First-principles data

Calculations on the 180° domain wall on (10-10) in wurtzite Al0.583In0.417N (the zigzag inversion boundary IDB*, one random arrangement of 216 sites) with HSE06 on r2SCAN+rVV10 geometries (remark: not checked against measurements) yield a domain wall formation energy per unit area of 239 mJ/m².